Computed values

formula & case & theory & remark & result \\
\hline
hydroxylated (-111) surface of monoclinic HfO2 with terminal and bridging OH coverages of 2.3 and 2.3 nm⁻², respectively & reaction O-H* + Ru(EtCp)2 → O-Ru(EtCp)* + EtCpH (Ru(EtCp)2 = bis(ethylcyclopentadienyl)ruthenium), 1.31 nm² cell & HSE06-D3(BJ)//r2SCAN+rVV10 & not checked against measurements & reaction energy from the separated reactants to the adsorbed products 0.39 eV; ΔE_rxn (separated reactants → separated products) 1.99 eV; ΔEr for non-interacting reactants going to non-interacting products, with the surface annealed 1.66 eV; by-product desorption energy 1.60 eV \\
Cu(111) (clean surface) & reaction Cu(dmap)2 → C10H23CuN2O2* + H* (by C-H scission; Cu(dmap)2 = bis(1-dimethylamino-2-propoxo)copper), 1.48 nm² cell & r2SCAN+rVV10 & this method missed its lab check on barriers; a lower, reacted state exists & activation barrier from the adsorbed state 1.06 eV \\